compound & space group & case & theory & misfit strain for the best simple match to sapphire(0001) [%] & lattice-mismatch strain for the best symmetry-conserving match to an α-Al2O3(0001) substrate [%] & ε_misfit (best simple symmetry-preserving match on α-Al₂O₃(0001)) [%] & minimal coincident interface area (MCIA) with sapphire(0001) within 2% strain [Å²] \\
\hline
rhombohedral GaO3V & R3c & substrate: sapphire(0001) & r2SCAN+U & 5.6 & 5.6 & 5.6 & 196 \\